Within PBE, TiSi2O6 in C222 (P2 order with 67% unlike pairs) (remark: doubtful: it includes the strain energy of another functional's geometry) is found to have a relative energy vs. the C222 ordering with 67% heteroatomic pairs of 5.273 meV/atom.